Computed values

Formula	Symmetry	Case	Method	Remark	Result	experiment
ScBN2	C2/m	-2.4% biaxial strain in the (001) plane	LDA	-	density of states within about 0.2 eV of the Fermi energy 0.155 states/eV per atom	-
BiNbSe₄	P-4m2	-	LDA	doubtful	density of states within about 0.2 eV of the Fermi energy 0.344 states/eV per atom	-
MoReSe₄	P-6m2	-	PBE	-	density of states within about 0.2 eV of the Fermi energy 0.560 states/eV per atom; spin polarisation near the Fermi level 5.62 %; largest on-site spin moment 0.159 μ_B	-
TaWN₂	P-6m2	-	PBE	-	density of states within about 0.2 eV of the Fermi energy 0.403 states/eV per atom; average electron speed at the Fermi level 5.755 10⁵ m/s	-
GeGa₂Te₄	R-3m	ε = +3% along [0001], all other strain components zero	PBE	-	density of states within about 0.2 eV of the Fermi energy 0.362 states/eV per atom	-
FeNi	R-3m	-	LDA	-	density of states within about 0.2 eV of the Fermi energy 0.927 states/eV per atom; average electron speed at the Fermi level 3.412 10⁵ m/s; spin polarisation near the Fermi level -57.94 %; largest on-site spin moment 2.522 μ_B	Fe0.5Ni0.5 (alloy, Fm-3m): ordered moment = 2.54 μB (single crystal, for Fe, 300 K, disordered, neutron scattering)
VCo2Si	Fm-3m	-	WC	-	density of states within about 0.2 eV of the Fermi energy 1.143 states/eV per atom; average electron speed at the Fermi level 1.815 10⁵ m/s; spin polarisation near the Fermi level 20.07 %; largest on-site spin moment 0.997 μ_B	-
Sc₄IrPtGa₂	R-3m	biaxial ε∥ = -1.6%, (0001) plane	PBEsol	-	density of states within about 0.2 eV of the Fermi energy 0.498 states/eV per atom; strain-induced change in total energy 6.900 meV atom⁻¹; mean in-plane normal stress in the tension-positive convention -3.809 GPa	-